1. ordered Mg0.375Cd0.5Zn0.125O (space group Pmm2): r²SCAN cell parameter a 3.172 Å, length of lattice vector b 6.373 Å, c-axis length 8.969 Å
2. Co8Ni2Pt (space group C2/m): r2SCAN+rVV10 magnetic moment per atom 1.52 μB per atom
3. Hf5Co4Zn(110) (space group P4/mmm), 8.9 Å thick layer: MACE-MPA-0 (machine-learned potential) surface energy per unit area 1.59 J m-2
4. ordered Ta0.5Nb0.5V5 (space group C2/m): WC (remark: doubtful: it includes the strain energy of another functional's geometry) ΔE_mix vs. Cmmm NbV5 and Cmmm TaV5 0.555 meV per atom